Simulation summary

| formula | symmetry | method | result |
|---|---|---|---|
| monoclinic CuAgSr₂O₄ | C2/m | DFT (PBEsol) | unit cell dimension a 7.329 angstrom; cell length b 8.924 angstrom; lattice parameter c 3.509 angstrom; crystal density 5.944 g/cc; average distance from each atom to its closest neighbor 2.047 angstrom; lattice angle β of the conventional cell 90.67 degrees |
| Zr4NiCu | Cmmm | DFT (PBEsol) | lowest zone-center optical phonon frequency (negative if imaginary) 61.49 cm⁻¹ |
| monoclinic OsCs₂O₂Br₄ | C2/m | r2SCAN+D3(BJ)-ATM | conduction-band effective mass 1.08 m0 |
| monoclinic CaK₂I₂Br₂ | Cm | DFT (PBEsol) | bulk modulus 14 GPa |